Calculated properties

* MnFeNi2 [Pmmm], +1.5% biaxial strain in the (010) plane: MACE-MPA-0 (machine-learned potential) strain energy 3.051 meV/atom, mean in-plane stress σ∥ (positive = tensile) 2.617 GPa
* In3 N7 Sc4 [#166], biaxially strained by -1% in the (0001) plane: PET-OMAD-S (machine-learned potential) strain energy 3.222 meV/atom, mean in-plane stress σ∥ (positive = tensile) -4.454 GPa
* Pb4GeSeTe4 [R3m], +1.6% biaxial strain in the (0001) plane: GFN1-xTB (tight binding) strain energy 3.423 meV/atom, mean in-plane stress σ∥ (positive = tensile) 1.176 GPa
* Ga1 In5 N6 [#156], biaxially strained by -1.5% in the (0001) plane: PET-OMat-S (machine-learned potential) strain energy 5.425 meV/atom, mean in-plane stress σ∥ (positive = tensile) -3.826 GPa